Computed values

DFT (r2SCAN) gives GdBiV6O18 (No. 1) (remark: the magnetic order is undecided) a magnetic moment per atom of 0.27 μB per atom.

DFT (r2SCAN) predicts that Zr2TiAl3 (No. 166) has an atomic volume of 18.4 A^3/atom.

DFT (r2SCAN) predicts that AgCuBeSiTe4 (No. 82) has an electronic contribution to the dielectric constant from r2SCAN of 9.82.

DFT (r2SCAN) predicts that the (221) surface of Nb3Ge (P4/mmm) has a vacuum work function of 4.47 eV.

DFT (r2SCAN) gives LiTaO2 (No. 194) a density of 9.63 g/cc, a signed distance to the hull of all other phases (positive above) of -28 meV per atom and an E_coh per atom of 6.39 eV/atom.

DFT (r2SCAN) predicts that a Hf2WSi2(111) slab (No. 127) has a surface energy σ of 2.41 J m⁻².

DFT (PBEsol) predicts that an orthorhombic NiSi(012) slab (No. 62) (treated as non-magnetic) has a surface energy σ of 1.97 J m⁻².

r²SCAN+U predicts that Mg4NiO5 (No. 40) has a bulk modulus of 161 GPa.

DFT (r2SCAN) gives Sc6As5Se (No. 160) an E_f of -1.64 eV/atom.

DFT (r2SCAN) gives TlLaSi2O6 (C2/c) a computed electronic band gap of 4.50 eV.

DFT (PBEsol) predicts that Ta6CN2 (P-31m) has a density of 15.67 g/cc, a signed distance to the hull of all other phases (positive above) of 18 meV per atom and an electronic DOS g(EF) of 0.32 per eV per atom.

DFT (r2SCAN) gives a dilute O solute in Nb2Mo4C5 (C2/m) an enthalpy of solution of O substituting for C of -1.98 eV, a solution energy of O on the C site at saturation of 1.67 eV and a change in supercell volume on replacing one carbon atom with oxygen of 0.2 Å³.